r²SCAN+SOC run on FeTi₂P [P2₁/m, monoclinic] finished: orbital magnetic moment of iron with spins along the b axis = 0.040 Bohr magnetons
r²SCAN+SOC run on V3Mn2Fe [P4/mmm] finished: m_orb(Mn) for M ∥ c = 0.010 Bohr magnetons, m_orb(Fe) for M ∥ c = 0.042 Bohr magnetons, local orbital moment on Mn for spin quantisation along the a axis = 0.011 Bohr magnetons, local orbital moment on Fe for spin quantisation along the a axis = 0.041 Bohr magnetons
r²SCAN+SOC run on MgCrP2O7 [P-1] finished: chromium orbital moment m_orb for the [−0.66 −0.08 1] spin direction = -0.033 Bohr magnetons, chromium orbital moment m_orb for the [−0.04 1 0.04] spin direction = -0.011 Bohr magnetons
r²SCAN+SOC run on Mo₂FeRbO₈ [P3̄, trigonal] finished: iron orbital moment m_orb for the [−0.09 −0.11 1] spin direction = 0.011 Bohr magnetons, iron orbital moment m_orb for the [1 −0.07 0.01] spin direction = 0.011 Bohr magnetons
r²SCAN+SOC run on FeWTi₂ [P4/mmm, tetragonal] finished: m_orb(Ti) for M ∥ c = -0.035 Bohr magnetons, local orbital moment on Ti for spin quantisation along the a axis = -0.031 Bohr magnetons
r²SCAN+SOC run on Mn₂TaB₄ [Immm, orthorhombic] finished: local orbital moment on Ta for spin quantisation along the a axis = -0.014 Bohr magnetons, local orbital moment on Mn for spin quantisation along the a axis = 0.040 Bohr magnetons, orbital magnetic moment of tantalum with spins along the b axis = -0.008 Bohr magnetons
r²SCAN+SOC run on MnVGe [Pnma, orthorhombic] finished: local orbital moment on Mn for spin quantisation along the a axis = 0.020 Bohr magnetons, orbital magnetic moment of manganese with spins along the b axis = 0.018 Bohr magnetons
r²SCAN+SOC run on LuFe4Ge2 [Pnnm] finished: orbital magnetic moment of lutetium with spins along the b axis = -0.019 Bohr magnetons, local orbital moment on Lu for spin quantisation along the a axis = -0.020 Bohr magnetons
r²SCAN+SOC run on Al₂Ir₃Fe [P4/mmm, tetragonal] finished: m_orb(Fe) for M ∥ c = 0.065 Bohr magnetons, local orbital moment on Fe for spin quantisation along the a axis = 0.079 Bohr magnetons
r²SCAN+SOC run on Al₃Cu₂Fe [P4/mmm, tetragonal] finished: m_orb(Fe) for M ∥ c = 0.024 Bohr magnetons, local orbital moment on Fe for spin quantisation along the a axis = 0.024 Bohr magnetons
r²SCAN+SOC run on Ni2RhCu [P4/mmm] finished: m_orb(Rh) for M ∥ c = 0.063 Bohr magnetons, local orbital moment on Rh for spin quantisation along the a axis = 0.062 Bohr magnetons
r²SCAN+SOC run on C₅H₉Br₄FeN₂ [P2₁, monoclinic] finished: iron orbital moment m_orb for the [1 0 −0.59] spin direction = 0.065 Bohr magnetons, iron orbital moment m_orb for the [0.55 0 1] spin direction = 0.061 Bohr magnetons
r²SCAN+SOC run on RhNiLaSi₂ [I4̄m2, tetragonal] finished: m_orb(La) for M ∥ c = 0.008 Bohr magnetons, m_orb(Rh) for M ∥ c = 0.035 Bohr magnetons, m_orb(Si) for M ∥ c = -0.001 Bohr magnetons, local orbital moment on La for spin quantisation along the a axis = 0.003 Bohr magnetons, local orbital moment on Ni for spin quantisation along the a axis = 0.019 Bohr magnetons
r²SCAN+SOC run on Mn₄CuO₈ [C2/m, monoclinic] finished: copper orbital moment m_orb for the [−0.01 0 1] spin direction = 0.037 Bohr magnetons, copper orbital moment m_orb for the [1 0 0.94] spin direction = 0.064 Bohr magnetons
r²SCAN+SOC run on NbTi₂MnO₈ [Cmmm, orthorhombic] finished: manganese orbital moment m_orb for the [0.03 1 0] spin direction = -0.023 Bohr magnetons, m_orb(Mn) for M ∥ c = -0.005 Bohr magnetons
r²SCAN+SOC run on Co₈Si [I4/mmm, tetragonal] finished: m_orb(Si) for M ∥ c = -0.003 Bohr magnetons